First-principles data

| Crystal | Symmetry | Method | Calculated bandgap energy [eV] |
|---|---|---|---|
| Rb8Ge4Sb4O3S13I4 | P1, triclinic | HSE | 1.04 |